Calculated properties

Q: What does B3LYP-D4/C-PCM with no outer waters give for aqueous [Hg(OH)2(H2O)] (T-shaped, singlet)?
A: The Hg–O_OH distance is 2.008 Å and the Hg–OH2 bond length is 2.809 Å.